First-principles data

polar orthorhombic (Pca21) ZrO2 with Al on 12.5% of the cation sites and compensating vacancies on 3.12% of the O sites, with the dopants filling adjacent cation planes in turn, normal to the polar phase's b axis, stress-free, Zr28Al4O62 cell, single domain, axis 1 the long one and 3 along the polarization as counted from fluorite by r2SCAN+rVV10 (remark: not checked against measurements; the polar phase is strongly distorted) => elastic constant C11 289 GPa, elastic constant C22 395 GPa, elastic constant C33 404 GPa, elastic constant C23 131 GPa, elastic constant C13 102 GPa, elastic constant C12 114 GPa
Pca2₁ Hf0.25Zr0.75O2 with 6.25% Sc on cation sites, compensated by vacancies on 1.56% of O sites, stress-free, one quasi-random Zr23Hf7Sc2O63 cell, single domain, axis 1 the long one and 3 along the polarization as counted from fluorite by r2SCAN+rVV10 (remark: not checked against measurements) => elastic constant C11 371 GPa, elastic constant C22 386 GPa, elastic constant C33 384 GPa, elastic constant C23 128 GPa, elastic constant C13 114 GPa, elastic constant C12 148 GPa